Calculated properties

substitutional Al (Ni site) at the (110) twin boundary of NiSi in the MnP structure, 1.47 at/nm² of solute by DFT-r2SCAN (remark: not checked against measurements) => segregation energy from the same sort of site in bulk NiSi (negative if bound) at the most stable site -0.66 eV